Calculated properties

[DFT-r2SCAN] amorphous In-Ga-Zn oxide (In:Ga:Zn = 5:1:6), O atom (bonded to 2 In and 2 Zn; 1.91 Å from the defect) at interstitial H (charge -1; as a hydroxyl; nearest metals Zn at 2.4 Å, In at 2.4 Å, Zn at 2.4 Å, In at 2.5 Å and Zn at 2.9 Å) (remark: not checked against measurements; a learned potential made the glass; the structure isn't a minimum in HSE06; it may ionize in a larger cell; metals trap two of the electrons, and in HSE06 such forms are almost never as stable as charge +1; without the cell's charged background, about 0.2 eV higher per unit of positive charge; with the core hole its sign may differ): O 1s binding energy shift in the initial-state approximation, relative to the O mean in the pristine film = 0.07 eV, O 1s binding energy shift in the initial-state approximation, relative to the same atom without the defect = -0.01 eV
[DFT-r2SCAN] amorphous oxide with a metal composition of In:Ga:Zn = 2:3:1, O atom (bonded to 2 In, 1 Ga and 1 Zn; 3.59 Å from the defect) at interstitial H (charge -1; as a hydroxyl; nearest metals Ga at 2.6 Å, Ga at 2.6 Å, Ga at 2.8 Å, Ga at 3.4 Å and Zn at 3.4 Å) (remark: not checked against measurements; a learned potential made the glass; it may ionize in a larger cell; metals trap two of the electrons, and in HSE06 such forms are almost never as stable as charge +1; without the cell's charged background, about 0.2 eV higher per unit of positive charge; with the core hole its sign may differ): O 1s binding energy shift in the initial-state approximation, relative to the O mean in the pristine film = -0.09 eV, O 1s binding energy shift in the initial-state approximation, relative to the same atom without the defect = 0.06 eV
[DFT-r2SCAN] amorphous oxide with a metal composition of In:Ga:Zn = 1:3:6, O atom (bonded to 1 In, 2 Ga and 1 Zn; 3.18 Å from the defect) at two interstitial H from a split H2 (charge 0; as one H on metal and a hydroxyl; the metals nearest to either H are Zn at 1.7 Å, Zn at 1.8 Å, Ga at 2.3 Å, Zn at 2.5 Å and In at 2.7 Å) (remark: not checked against measurements; a learned potential made the glass; with the core hole its sign may differ): O 1s binding energy shift in the initial-state approximation, relative to the O mean in the pristine film = 0.45 eV, O 1s binding energy shift in the initial-state approximation, relative to the same atom without the defect = 0.26 eV
[DFT-r2SCAN] indium zinc oxide (amorphous, 1 In per 2 Zn), O atom (bonded to 3 In and 1 Zn; 3.05 Å from the defect) at an O vacancy holding two H (charge 0; as two H on metals; the missing O was bonded to 2 In and 2 Zn; nearest metals In at 2.1 Å, Zn at 2.2 Å, Zn at 2.4 Å, In at 2.8 Å and Zn at 3.0 Å) (remark: not checked against measurements; a learned potential made the glass; includes a lasting rearrangement of the glass; with the core hole its sign may differ): O 1s binding energy shift in the initial-state approximation, relative to the O mean in the pristine film = 0.05 eV, O 1s binding energy shift in the initial-state approximation, relative to the same atom without the defect = 0.24 eV
[DFT-r2SCAN] gallium zinc oxide (amorphous, 1 Ga per 5 Zn), O atom (bonded to 4 Zn; 2.21 Å from the defect) at interstitial H (charge +1; as a hydroxyl; nearest metals Zn at 2.4 Å, Zn at 2.4 Å, Zn at 2.5 Å, Zn at 2.6 Å and Zn at 2.8 Å) (remark: not checked against measurements; a learned potential made the glass; includes a lasting rearrangement of the glass; without the cell's charged background, about 0.2 eV higher per unit of positive charge; with the core hole its sign may differ): O 1s binding energy shift in the initial-state approximation, relative to the O mean in the pristine film = -0.03 eV, O 1s binding energy shift in the initial-state approximation, relative to the same atom without the defect = 0.13 eV
[DFT-r2SCAN] amorphous oxide with a metal composition of In:Ga:Zn = 1:2:1, O atom (bonded to 1 In, 2 Ga and 1 Zn; 3.21 Å from the defect) at an O vacancy (charge 0; the missing O was bonded to 1 In and 2 Ga; nearest metals Ga at 1.6 Å, Ga at 1.6 Å, In at 2.9 Å, Ga at 3.1 Å and Zn at 3.1 Å) (remark: not checked against measurements; a learned potential made the glass; with the core hole its sign may differ): O 1s binding energy shift in the initial-state approximation, relative to the O mean in the pristine film = 0.71 eV, O 1s binding energy shift in the initial-state approximation, relative to the same atom without the defect = -0.09 eV
[DFT-r2SCAN] gallium zinc oxide (amorphous, 5 Ga per 1 Zn), O atom (bonded to 3 Ga; 3.93 Å from the defect) at interstitial H (charge -1; as a hydroxyl; nearest metals Ga at 2.4 Å, Ga at 2.6 Å, Zn at 2.6 Å, Ga at 2.7 Å and Zn at 2.9 Å) (remark: not checked against measurements; a learned potential made the glass; metals trap two of the electrons; includes a lasting rearrangement of the glass; without the cell's charged background, about 0.2 eV higher per unit of positive charge; with the core hole its sign may differ): O 1s binding energy shift in the initial-state approximation, relative to the O mean in the pristine film = -0.01 eV, O 1s binding energy shift in the initial-state approximation, relative to the same atom without the defect = 0.06 eV
[DFT-r2SCAN] indium gallium oxide (amorphous, 3 In per 1 Ga), O atom (bonded to 4 In; 3.26 Å from the defect) at an O vacancy (charge 0; the missing O was bonded to 4 In; nearest metals In at 1.5 Å, In at 2.2 Å, In at 2.2 Å, In at 2.5 Å and In at 3.7 Å) (remark: not checked against measurements; a learned potential made the glass; with the core hole its sign may differ): O 1s binding energy shift in the initial-state approximation, relative to the O mean in the pristine film = -0.09 eV, O 1s binding energy shift in the initial-state approximation, relative to the same atom without the defect = 0.16 eV
[DFT-r2SCAN] indium gallium oxide (amorphous, 2 In per 1 Ga), O atom (neighbours Ga at 2.04 Å (which has 5 O), In at 2.07 Å (5 O), In at 2.24 Å (4 O), In at 2.27 Å (5 O); 2.57 Å from the defect) at an O vacancy holding one H (charge -1; as H on metal; the missing O was bonded to 4 In; nearest metals In at 2.1 Å, In at 2.2 Å, In at 2.3 Å, In at 2.4 Å and Ga at 2.7 Å) (remark: not checked against measurements; a learned potential made the glass; it may ionize in a larger cell; metals trap two of the electrons, and in HSE06 such forms are almost never as stable as charge +1; without the cell's charged background, about 0.2 eV higher per unit of positive charge; with the core hole its sign may differ): O 1s binding energy shift in the initial-state approximation, relative to the O mean in the pristine film = 0.30 eV, O 1s binding energy shift in the initial-state approximation, relative to the same atom without the defect = 0.21 eV
[DFT-r2SCAN] amorphous Ga2O3, O atom (bonded to 2 Ga; 3.47 Å from the defect) at interstitial H (charge -1; as H on metal; nearest metals Ga at 1.5 Å, Ga at 2.2 Å, Ga at 2.7 Å, Ga at 2.8 Å and Ga at 2.9 Å) (remark: not checked against measurements; a learned potential made the glass; usually not the lowest form at this charge; without the cell's charged background, about 0.2 eV higher per unit of positive charge; with the core hole its sign may differ): O 1s binding energy shift in the initial-state approximation, relative to the O mean in the pristine film = -0.93 eV, O 1s binding energy shift in the initial-state approximation, relative to the same atom without the defect = 0.16 eV
[DFT-r2SCAN] indium gallium oxide (amorphous, 1 In per 5 Ga), O atom (bonded to 2 In and 1 Ga; 3.23 Å from the defect) at interstitial H (charge +1; as a hydroxyl; nearest metals Ga at 2.3 Å, Ga at 2.6 Å, Ga at 2.8 Å, Ga at 2.8 Å and Ga at 2.8 Å) (remark: not checked against measurements; a learned potential made the glass; without the cell's charged background, about 0.2 eV higher per unit of positive charge; with the core hole its sign may differ): O 1s binding energy shift in the initial-state approximation, relative to the O mean in the pristine film = 0.21 eV, O 1s binding energy shift in the initial-state approximation, relative to the same atom without the defect = 0.24 eV
[DFT-r2SCAN] indium zinc oxide (amorphous, 1 In per 5 Zn), O atom (bonded to 1 In and 3 Zn; 3.69 Å from the defect) at interstitial H (charge -1; as a hydroxyl; nearest metals Zn at 2.4 Å, Zn at 2.4 Å, Zn at 2.7 Å, Zn at 2.7 Å and Zn at 3.0 Å) (remark: not checked against measurements; a learned potential made the glass; it may ionize in a larger cell; metals trap two of the electrons, and in HSE06 such forms are almost never as stable as charge +1; includes a lasting rearrangement of the glass; without the cell's charged background, about 0.2 eV higher per unit of positive charge; with the core hole its sign may differ): O 1s binding energy shift in the initial-state approximation, relative to the O mean in the pristine film = -0.17 eV, O 1s binding energy shift in the initial-state approximation, relative to the same atom without the defect = -0.30 eV